First-principles data

r2SCAN meta-GGA gives a SrVO3(010) slab [P21/m, monoclinic] (5.9 Å film) a calculated band gap of 1.31 eV.

HSE06 hybrid DFT predicts that a La3Pt4Ge2(110) slab [C2/m, monoclinic] (8.0 Å film) has a calculated band gap of 0.00 eV.